r2SCAN+U gives Mg2WMoO6 in P21/c a molybdenum electric field gradient (Vzz) of 5.19 ×10²¹ V/m², an electric field gradient asymmetry η at the molybdenum nucleus of 0.20, a magnitude of e²qQ/h at the Mo site of 2.76 MHz and a frequency of the uppermost Mo NQR line of 0.821 MHz. r2SCAN gives Ca₄Mg₃Zn₂ in C2/m a zinc electric field gradient (Vzz) of 1.57 ×10²¹ V/m², an electric field gradient asymmetry η at the zinc nucleus of 0.25, a magnitude of e²qQ/h at the Zn site of 4.64 MHz and a frequency of the uppermost Zn NQR line of 1.38 MHz. r2SCAN predicts that Ag₂GaSn in P2₁/m has a silver electric field gradient (Vzz) of 5.32 ×10²¹ V/m², an electric field gradient asymmetry η at the silver nucleus of 0.56, a gallium electric field gradient (Vzz) of -7.67 ×10²¹ V/m², an electric field gradient asymmetry η at the gallium nucleus of 0.75, a magnitude of e²qQ/h at the Ga site of 31.7 MHz and a frequency of the uppermost Ga NQR line of 17.3 MHz. r2SCAN+rVV10 predicts that C₁₀H₁₄CoN₄O₈ in P1̄ has a cobalt electric field gradient (Vzz) of -18.0 ×10²¹ V/m², an electric field gradient asymmetry η at the cobalt nucleus of 0.36, a magnitude of e²qQ/h at the Co site of 183 MHz and a frequency of the uppermost Co NQR line of 38.7 MHz. r2SCAN gives MgRhSn₂ in Cmcm a magnesium electric field gradient (Vzz) of -2.13 ×10²¹ V/m², an electric field gradient asymmetry η at the magnesium nucleus of 0.92, a magnitude of e²qQ/h at the Mg site of 10.2 MHz, a frequency of the uppermost Mg NQR line of 2.74 MHz, a rhodium electric field gradient (Vzz) of -1.36 ×10²¹ V/m² and an electric field gradient asymmetry η at the rhodium nucleus of 0.56. r2SCAN predicts that Ag₂Ca₃F₈ in P2/m has a silver electric field gradient (Vzz) of -8.46 ×10²¹ V/m² and an electric field gradient asymmetry η at the silver nucleus of 0.65. r2SCAN+U predicts that MnF3 in Pm-3m has a manganese electric field gradient (Vzz) of 0.00 ×10²¹ V/m², a fluorine electric field gradient (Vzz) of 17.2 ×10²¹ V/m² and an electric field gradient asymmetry η at the fluorine nucleus of 0.00. r2SCAN gives ErFe₄Ge₂ in Pnnm a germanium electric field gradient (Vzz) of 1.72 ×10²¹ V/m², an electric field gradient asymmetry η at the germanium nucleus of 0.87, a magnitude of e²qQ/h at the Ge site of 8.14 MHz and a frequency of the uppermost Ge NQR line of 1.27 MHz. r2SCAN+rVV10 predicts that Rb2Sc2UTe6 in C2/m has a rubidium electric field gradient (Vzz) of -3.71 ×10²¹ V/m², an electric field gradient asymmetry η at the rubidium nucleus of 0.15, a magnitude of e²qQ/h at the Rb site of 12.0 MHz, a frequency of the uppermost Rb NQR line of 6.00 MHz, a scandium electric field gradient (Vzz) of -0.34 ×10²¹ V/m² and an electric field gradient asymmetry η at the scandium nucleus of 0.11. r2SCAN gives NaO₉P₃Pb in P1̄ a sodium electric field gradient (Vzz) of 0.98 ×10²¹ V/m², an electric field gradient asymmetry η at the sodium nucleus of 0.51, a magnitude of e²qQ/h at the Na site of 2.47 MHz, a frequency of the uppermost Na NQR line of 1.29 MHz, a lead electric field gradient (Vzz) of 9.44 ×10²¹ V/m² and an electric field gradient asymmetry η at the lead nucleus of 0.15. r2SCAN gives Ca2Mg6Zn3 in P-62m a calcium electric field gradient (Vzz) of -0.11 ×10²¹ V/m², an electric field gradient asymmetry η at the calcium nucleus of 0.00, a magnitude of e²qQ/h at the Ca site of 0.110 MHz, a frequency of the uppermost Ca NQR line of 0.024 MHz, a zinc electric field gradient (Vzz) of 1.28 ×10²¹ V/m² and an electric field gradient asymmetry η at the zinc nucleus of 0.46. r2SCAN gives Ag₂Ba₅F₁₂ in C2/m a silver electric field gradient (Vzz) of -5.96 ×10²¹ V/m² and an electric field gradient asymmetry η at the silver nucleus of 0.24.